Simulation summary

monoclinic HfO2, Ta_Hf-Sr_Hf associate, lowest-energy configuration for each charge state
functional: HSE06
remark: not checked against measurements
relaxation volume ΔV_rel of the -1 charge state, Fermi energy at the valence band edge: 9.6 Å3
defect relaxation volume in charge state -1 at EF = E_CBM: 9.6 Å3
rate of change of the formation energy with equibiaxial tensile strain in (001), charge -1, Fermi level at the top of the valence band: -218 meV/%
strain derivative of the defect formation energy under uniaxial tension along [100], charge state -1, Fermi level at the VBM: -104 meV/%